Simulation summary

r2SCAN+D3(BJ)-ATM predicts that RhPt8Pd2 (C2/m) has a calculated energy band gap of 0.0 eV. DFT (LDA) predicts that a (100) film of V3Ga2 (about 10 Å thick) has a density of states within about 0.2 eV of the Fermi energy of 0.942 states/eV per atom.